| Compound | System | Theory | Result |
|---|---|---|---|
| (-111) surface of monoclinic HfO2, hydroxylated with 2.3 terminal and 2.3 bridging OH per nm² | reaction O-H* + O-InMe2* → (O)2InMe* + CH4 (later ligand exchange; following O-H* + InMe3 → O-InMe2* + CH4; the grafted In is bonded to one O and one OH of the surface), lateral cell size 1.31 nm² | r2SCAN+rVV10 | TS bond length of the new H-C bond 1.42 Å; saddle-point distance R(O···H) of the bond broken in the reaction 1.25 Å; saddle-point distance R(In···C) of the bond broken in the reaction 2.46 Å; lower bound on the imaginary barrier frequency ω‡ 1391 cm-1 |
| Si(100)-(2×1) with a monolayer of hydrogen (one H on every dimerized Si) | reaction Si-H* + InMe2(dmp) → Si-InMe(dmp)* + CH4 (ligand exchange on a hydrogen-ended surface; dmp = 3-dimethylaminopropyl), lateral cell size 1.18 nm² | r2SCAN+rVV10 | TS bond length of the new H-C bond 1.50 Å; TS bond length of the new In-Si bond 3.13 Å; saddle-point distance R(Si···H) of the bond broken in the reaction 1.84 Å; saddle-point distance R(In···C) of the bond broken in the reaction 2.43 Å; lower bound on the imaginary barrier frequency ω‡ 1211 cm-1 |